Calculated properties

crystal	case	method	remark	on-site force constant of Cr (softest direction) [eV/Å²]	on-site force constant of Cr (intermediate direction) [eV/Å²]	on-site force constant of Cr (stiffest direction) [eV/Å²]
GaAs (gallium(III) arsenide)	Cr at the Ga position (CrGa), neutral defect with 3 unpaired electrons	r2SCAN meta-GGA	rough, as its electronic state depends on the k-points	9.5	9.5	11.0